Simulation summary

r2SCAN run on Li6Nb7O14 (0001) surface in P6_3/m finished: vacuum work function = 1.72 eV
r2SCAN run on Nb5WOs2 in R-3m, (01-15) surface finished: vacuum work function = 4.13 eV
r2SCAN run on Sm3NiAl3Si2 (10-10) surface in P-62m, no spin finished: vacuum work function = 2.87 eV
r2SCAN run on Co3Si in P63/mmc, (0001) surface finished: vacuum work function = 4.95 eV
r2SCAN run on Ni2TiSn (112) surface in P4/mmm, no spin finished: vacuum work function = 3.97 eV
r2SCAN+rVV10 run on Au2InBi2 (10-10) surface in P6_3/mmc finished: vacuum work function = 4.15 eV
r2SCAN run on Co2Rh (110) surface in I4/mmm finished: vacuum work function = 4.92 eV
r2SCAN run on Nb4Al (013) surface in Fmmm finished: vacuum work function = 3.70 eV